Simulation summary

formula  space group  case  method  remark  result
ordered Ba1.5Ca0.5IrO4  P-3m1  -  DFT-PBEsol  -  average DOS within approximately ±0.4 eV of the Fermi level 0.401 states/eV per atom; spin polarization P close to the Fermi level -0.57 %; maximum spin magnetic moment on a single atom 0.055 μ_B
Ta6Ni7  R-3m  -  HSEsol  -  average DOS within approximately ±0.4 eV of the Fermi level 0.701 states/eV per atom
Ti3Se5  C2/c  -  DFT-PBEsol  doubtful: the average over energy may be far from the value at the Fermi level itself, and can even change the other way  average DOS within approximately ±0.4 eV of the Fermi level 0.634 states/eV per atom
MoSn2  Fddd  -  DFT-r2SCAN  -  average DOS within approximately ±0.4 eV of the Fermi level 0.468 states/eV per atom; Hill shear modulus 69.99 GPa; Hill Young's modulus EH 177.1 GPa; νH 0.265; aggregate compressional wave velocity VP 4.976 km s⁻¹; polycrystalline transverse sound velocity 2.813 km s⁻¹
Ru2NiCuAl2  P4mm  +1% uniaxial strain along [100]  DFT-PBEsol  -  average DOS within approximately ±0.4 eV of the Fermi level 0.854 states/eV per atom; E(ε) − E(0) 0.515 meV per atom; applied uniaxial stress (σ > 0 for tension) 1.355 GPa
Pt2NiSn  P4/mmm  -  DFT-PBEsol  doubtful: the average over energy may be far from the value at the Fermi level itself, and can even change the other way  average DOS within approximately ±0.4 eV of the Fermi level 0.498 states/eV per atom
ordered Ge2.5Si2.5C  Cm  +2.4% [010] uniaxial strain  MS-PBEl  -  average DOS within approximately ±0.4 eV of the Fermi level 0.097 states/eV per atom
Mn5B2  C2/c  -  DFT-r2SCAN  doubtful  average DOS within approximately ±0.4 eV of the Fermi level 0.587 states/eV per atom; spin polarization P close to the Fermi level -1.25 %; maximum spin magnetic moment on a single atom 3.146 μ_B
CrCo3Sb4  P-3m1  spins up-up-down  DFT-HSE06  -  average DOS within approximately ±0.4 eV of the Fermi level 0.294 states/eV per atom; spin polarization P close to the Fermi level 2.16 %; maximum spin magnetic moment on a single atom 3.415 μ_B
Ru2CuAl6  C2/c  -0.5% [010] uniaxial strain  r²SCAN+D3(BJ)  -  average DOS within approximately ±0.4 eV of the Fermi level 0.443 states/eV per atom; E(ε) − E(0) 0.134 meV per atom; applied uniaxial stress (σ > 0 for tension) -0.399 GPa
RuGa2  P4/mmm  -  vdW-DF-cx  -  average DOS within approximately ±0.4 eV of the Fermi level 0.387 states/eV per atom
La5Zn2Sn  I4/mcm  -  AM05  -  average DOS within approximately ±0.4 eV of the Fermi level 1.280 states/eV per atom
W5SiN6  P3m1  -  rVV10  -  average DOS within approximately ±0.4 eV of the Fermi level 0.502 states/eV per atom
AgSnBi  Fddd  -  DFT-PBEsol  -  average DOS within approximately ±0.4 eV of the Fermi level 0.414 states/eV per atom
CoPt2Ni3GeSi5  Pmm2  -  rMS-RPBEl  -  average DOS within approximately ±0.4 eV of the Fermi level 0.269 states/eV per atom
Ga3PAs2  C2/m  C2/m order with 50% unlike pairs  DFT-HSE06  -  average DOS within approximately ±0.4 eV of the Fermi level 0.378 states/eV per atom
Nb5Ir7  Pmm2  at p = 12 GPa  DFT-r2SCAN  doubtful: the average over energy may be far from the value at the Fermi level itself, and can even change the other way  average DOS within approximately ±0.4 eV of the Fermi level 0.748 states/eV per atom
MoNi9Sb2  P4/mmm  -  DFT-r2SCAN  -  average DOS within approximately ±0.4 eV of the Fermi level 0.923 states/eV per atom
Ta3WTi2C6  P-3m1  +1% [11-20] uniaxial strain  DFT (LDA)  -  average DOS within approximately ±0.4 eV of the Fermi level 0.337 states/eV per atom
SrCuO6I  P-31c  -  DFT (LDA)  -  average DOS within approximately ±0.4 eV of the Fermi level 0.557 states/eV per atom
La2SbSe  Imma  -  v2-sregTM  -  average DOS within approximately ±0.4 eV of the Fermi level 0.443 states/eV per atom
C4N5O3  P-1  at p = 4.5 GPa  optB88-vdW  -  average DOS within approximately ±0.4 eV of the Fermi level 0.193 states/eV per atom
Cu2ZnGeS4  Ama2  -  DFT-HSE06  -  average DOS within approximately ±0.4 eV of the Fermi level 0.130 states/eV per atom
Pt3CuNiAl3  I4mm  biaxial ε∥ = -1%, (100) plane  DFT-PBEsol  -  average DOS within approximately ±0.4 eV of the Fermi level 0.450 states/eV per atom; E(ε) − E(0) 2.560 meV per atom; avg. in-plane stress (+ = tension) -2.633 GPa